First-principles data

DFT-HSE06 predicts that a sheet of Bi2InSbS2Te4 (remark: doubtful) has an E$_{vac}$ − E$_{CBM}$ of 4.3 eV.
DFT (LDA) gives the (110) surface of chalcopyrite copper aluminum disulfide (5.6 Å thick film) an E$_{vac}$ − E$_{CBM}$ of 4.7 eV.
DFT-HSE06 gives the (11$\bar{2}$0) surface of trigonal CdNSbSi (space group No. 156) (5.9 Å thick film) an E$_{vac}$ − E$_{CBM}$ of 3.9 eV.
HSE06@PBE gives the (11$\bar{2}$0) surface of trigonal GeSi$_{2}$ (space group No. 156) (hydrogen-terminated film, 5.9 Å thick) an E$_{vac}$ − E$_{CBM}$ of 3.0 eV.
DFT-PBEsol gives a (001) film of ZnF2 (about 8 Å thick) an E$_{vac}$ − E$_{CBM}$ of 4.0 eV.
DFT (LDA) gives a free-standing 2D crystal of Cr$_{2}$S$_{5}$Si$_{2}$Te (remark: not the ground state; doubtful) an E$_{vac}$ − E$_{CBM}$ of 4.7 eV.
rVV10 gives a free-standing 2D crystal of monoclinic Bi$_{5}$SbTe$_{9}$ (space group No. 8) (layer number N = 1) an E$_{vac}$ − E$_{CBM}$ of 4.6 eV.
r2SCAN+rVV10 gives the (11-20) surface of In2GaAl2As5 (space group R3m) (8.3 Å film) an E$_{vac}$ − E$_{CBM}$ of 3.9 eV.
DFT-r2SCAN gives Au substituting for Cd in a sheet of CdBr2 (1 in 12) an E$_{vac}$ − E$_{CBM}$ of 5.8 eV.
HSE03 predicts that the (110) surface of orthorhombic thallium lead iodide (space group No. 63) (4.4 Å thick film) has an E$_{vac}$ − E$_{CBM}$ of 4.4 eV.
HSE06@PBE gives the (010) surface of orthorhombic GeSi$_{3}$ (space group No. 44) (hydrogen-terminated film, 12.9 Å thick) an E$_{vac}$ − E$_{CBM}$ of 3.6 eV.
HSE06@PBE gives the (11-20) surface of SnSi3C4 (space group P3m1) (8.0 Å film) an E$_{vac}$ − E$_{CBM}$ of 4.4 eV.